- α-cristobalite SiO2(101) surface with 4.9 single silanol groups per nm², band of the Si-O stretch of OH bonded to Si (mixed with the bend of OH bonded to Si; motion of the slab's own bonds; 5 modes per cell) at the reacting site before the step O-H* + RuCp2 → O-Ru(C5H5)* + CpH, cell area 1.6 nm²: r2SCAN+rVV10 (remark: not checked against measurements) infrared band strength per cell for out-of-plane polarisation 370 km/mol